DFT results

monoclinic NbAlO4(001) slab (P2/c, #13), slab thickness = 12.2 Å; PBEsol; valence band maximum below the vacuum level: 6.8 eV
Zn6S5Se (P31m), (10-10) surface, 11.4 Å film; HSE06; valence band maximum below the vacuum level: 6.7 eV
Mn2SnF6 (P-31m), (11-20) surface, 11.1 Å film; r²SCAN+rVV10; valence band maximum below the vacuum level: 5.4 eV
monoclinic GaBiSe3(010) slab (P21/m, #11), slab thickness = 11.7 Å; LDA; valence band maximum below the vacuum level: 5.5 eV
trigonal Ca2SrO3(10-10) slab (P-3m1, #164), slab thickness = 6.0 Å; TPSS; valence band maximum below the vacuum level: 1.8 eV
rhombohedral Bi2SSe2 (R3m, #160), atomically thin sheet, 2 layers thick; r²SCAN+D3(BJ) (remark: doubtful); valence band maximum below the vacuum level: 6.4 eV
rhombohedral AlB3N4(11-20) slab (R3m, #160), slab thickness = 4.0 Å; HSE12; valence band maximum below the vacuum level: 6.3 eV
monoclinic PtHfSe3Te (C2/m, #12), atomically thin sheet, 1 layer thick; HSE06+D3(BJ) (remark: doubtful); valence band maximum below the vacuum level: 5.1 eV
orthorhombic PdY2Ge(010) slab (Amm2, #38), slab thickness = 3.9 Å; HSE06; valence band maximum below the vacuum level: 2.1 eV
Zr2Se3Te, atomically thin sheet; rMGGAC; valence band maximum below the vacuum level: 5.8 eV
cubic Ba2PoMnO6(110) slab (Fm-3m, #225), slab thickness = 11.6 Å; HSE06 (remark: not the ground state); valence band maximum below the vacuum level: 5.4 eV
Pb2CdS3 (Cmcm), (001) surface, 11.7 Å film; PBEsol; valence band maximum below the vacuum level: 4.5 eV